DFT results

Task: estimate the r²SCAN-D4//ωB97X-D3(BJ) result for the gas-phase oxidative addition Pt(CH3)2(CO)2 + HI → PtH(CH3)2I(CO)2 (remark: the same calculation in ωB97M-V missed its lab check on transition metals' reaction enthalpies; the path may end in a higher isomer of the product).
Answer: molar reaction enthalpy Δ_rH at T = 298 K -19.3 kJ mol⁻¹